LDA run on trigonal Cr2SrSb2 (space group P-3m1, trigonal) finished: average DOS within approximately ±0.2 eV of the Fermi level = 0.740 states/eV per atom, spin polarization around the Fermi energy = -12.10 %, maximum site-projected spin moment = 3.416 Bohr magnetons
HSE06+BSE run on trigonal NaGeO6I (space group P312, trigonal), -3% (0001) biaxial strain finished: binding energy E_b of the lowest-energy direct exciton = 1.595 eV, optical gap (lowest bright exciton) = 4.602 eV, refractive index at λ = 589 nm from the Bethe–Salpeter equation = 1.840
r²SCAN+D3(BJ)-ATM run on orthorhombic TiSrSi2O7 (space group Cmcm, orthorhombic) finished: lowest zone-center optical phonon frequency (negative if imaginary) = 74.43 cm^-1, orientationally averaged electronic relative permittivity ε_r,∞ = 3.094, zero-frequency electronic refractive index (directional average) = 1.759
r2SCAN run on BaZrAsPO8 (space group Cm), -1.6% biaxial strain in the (001) plane finished: calculated E_g = 4.79 eV